Computed values

substitutional fluorine impurity (F_O) in low-density (5.24 g cm⁻³) amorphous InGaZnO4, on a threefold-coordinated O site with Ga (1.86, 1.88 Å) and Zn (2.04 Å) neighbors in the pristine host by hybrid DFT (HSE06) (remark: a learned potential made the glass; not checked against measurements; one site in one model) => reaction energy of filling the O vacancy (negative if favourable) (from ½F2, charge 0 when empty and +1 when filled, Fermi level at the conduction band minimum) -4.74 eV, reaction energy of filling the O vacancy (negative if favourable) (from ½F2, charge +2 when empty and +1 when filled, Fermi level at the conduction band minimum) -4.28 eV